DFT results

- Zn$_{2}$ZrGeO$_{6}$ in R3: HSE06@PBE calculated minimum vertical band gap 5.076 eV